Computed values

Ru(CH2CHCHCH)* → Ru* + CH2CHCHCH* on the Ru(0001) surface was studied in rev-vdW-DF2, where its d(Ru–C) at the transition state for the bond being cleaved equals 3.05 angstrom, its modulus of the imaginary harmonic frequency of the transition structure on a rigid slab equals 192 cm^-1, its net adsorbate charge at the transition state from Bader analysis equals -0.77 e and its ZPE difference between transition state and initial state equals -0.11 eV.
the Ru(CH3)F4* + H* -> RuF4* + CH4* step on the Al-terminated RuAl(100) slab was studied in rev-vdW-DF2 (remark: the saddle is only one stage's, and another may be higher; a much lower path may exist; DFT didn't follow the whole path), where its d(Ru–C) at the transition state for the bond being cleaved equals 2.20 angstrom, its TS C···H distance (bond formation) equals 1.57 angstrom, its modulus of the imaginary harmonic frequency of the transition structure on a rigid slab equals 471 cm^-1, its net adsorbate charge at the transition state from Bader analysis equals -2.50 e and its ZPE difference between transition state and initial state equals 0.04 eV.